hydrogen-passivated silicon (110) surface outside the reaction site, reaction Si2H6(g) → Si2H5* + H* (dissociative adsorption) at two bonded surface atoms (bare Si and bare Si), surface cell area 1.25 nm² by r²SCAN+rVV10 -> ZPE correction to the activation barrier, relative to the adsorbed state -0.01 eV, zero-point energy correction to the transition-state energy relative to the separated reactants 0.03 eV, ΔE_ZPE of adsorption, prior to reaction 0.04 eV, ΔE_ZPE of the product state, referenced to the separated reactants 0.07 eV